{"formula": "Al5 Fe1 Hf1", "sg": "P4/mmm, tetragonal", "xc": "MACE-MPA-0 (machine-learned potential)", "elastic constant C44 [GPa]": 110.6, "Poisson's ratio (Hill average)": 0.235, "longitudinal speed of sound in a polycrystal [km/s]": 6.834, "transverse speed of sound in a polycrystal [km/s]": 4.021, "elastic Debye temperature [K]": 528.5}
{"formula": "BaMnSb", "sg": "P4/nmm", "xc": "SevenNet-0 (machine-learned potential)", "remark": "not the ground state", "elastic constant C44 [GPa]": 13.16, "Poisson's ratio (Hill average)": 0.307, "longitudinal speed of sound in a polycrystal [km/s]": 3.053, "transverse speed of sound in a polycrystal [km/s]": 1.611, "elastic Debye temperature [K]": 171.5}
{"formula": "Cd2 Ga3 Zn3", "sg": "R32, rhombohedral", "xc": "PET-OMAD-S (machine-learned potential)", "elastic constant C44 [GPa]": 10.11, "Poisson's ratio (Hill average)": 0.442, "longitudinal speed of sound in a polycrystal [km/s]": 3.135, "transverse speed of sound in a polycrystal [km/s]": 1.014, "elastic Debye temperature [K]": 132.2}
{"formula": "Zr2CoSi3", "sg": "P63/mmc", "xc": "SevenNet-0 (machine-learned potential)", "elastic constant C44 [GPa]": 64.15, "Poisson's ratio (Hill average)": 0.323, "longitudinal speed of sound in a polycrystal [km/s]": 6.522, "transverse speed of sound in a polycrystal [km/s]": 3.338, "elastic Debye temperature [K]": 456.8}
{"formula": "C2 Hf1 Mo2", "sg": "R3̄m, rhombohedral", "xc": "MACE-MPA-0 (machine-learned potential)", "elastic constant C44 [GPa]": 68.07, "Poisson's ratio (Hill average)": 0.321, "longitudinal speed of sound in a polycrystal [km/s]": 6.157, "transverse speed of sound in a polycrystal [km/s]": 3.162, "elastic Debye temperature [K]": 455.6}
{"formula": "Pt1 Sb1 Sr1", "sg": "P6₃/mmc, hexagonal", "xc": "SevenNet-0 (machine-learned potential)", "elastic constant C44 [GPa]": 13.51, "Poisson's ratio (Hill average)": 0.373, "longitudinal speed of sound in a polycrystal [km/s]": 3.309, "transverse speed of sound in a polycrystal [km/s]": 1.487, "elastic Debye temperature [K]": 165.0}
{"formula": "Sr2CoAl", "sg": "R3m", "xc": "PET-OMat-S (machine-learned potential)", "elastic constant C44 [GPa]": 2.53, "Poisson's ratio (Hill average)": 0.388, "longitudinal speed of sound in a polycrystal [km/s]": 3.444, "transverse speed of sound in a polycrystal [km/s]": 1.473, "elastic Debye temperature [K]": 156.3}
{"formula": "Ca1 Cl6 Ni1", "sg": "R3̄, rhombohedral", "xc": "PET-OMAD-S (machine-learned potential)", "elastic constant C44 [GPa]": 17.52, "Poisson's ratio (Hill average)": 0.341, "longitudinal speed of sound in a polycrystal [km/s]": 3.910, "transverse speed of sound in a polycrystal [km/s]": 1.922, "elastic Debye temperature [K]": 228.8}
{"formula": "Li1 Nb1 Ru1 Si1", "sg": "F4̄3m, cubic", "xc": "DFT-r2SCAN", "elastic constant C44 [GPa]": 129.8, "Poisson's ratio (Hill average)": 0.285, "longitudinal speed of sound in a polycrystal [km/s]": 6.751, "transverse speed of sound in a polycrystal [km/s]": 3.699, "elastic Debye temperature [K]": 513.7}
{"formula": "Be1 Cd1 O4 Sn1", "sg": "I4̄, tetragonal", "xc": "SevenNet-0+D3(BJ) (machine-learned potential)", "elastic constant C44 [GPa]": 33.43, "Poisson's ratio (Hill average)": 0.325, "longitudinal speed of sound in a polycrystal [km/s]": 4.781, "transverse speed of sound in a polycrystal [km/s]": 2.434, "elastic Debye temperature [K]": 340.3}
{"formula": "FeCoPt5", "sg": "R3m", "xc": "PET-OMat-S (machine-learned potential)", "elastic constant C44 [GPa]": 55.00, "Poisson's ratio (Hill average)": 0.324, "longitudinal speed of sound in a polycrystal [km/s]": 4.076, "transverse speed of sound in a polycrystal [km/s]": 2.079, "elastic Debye temperature [K]": 283.6}
{"formula": "Ga1 Ni2 Rh1 Sc4", "sg": "R3̄m, rhombohedral", "xc": "MACE-MPA-0 (machine-learned potential)", "elastic constant C44 [GPa]": 45.18, "Poisson's ratio (Hill average)": 0.303, "longitudinal speed of sound in a polycrystal [km/s]": 5.323, "transverse speed of sound in a polycrystal [km/s]": 2.831, "elastic Debye temperature [K]": 366.7}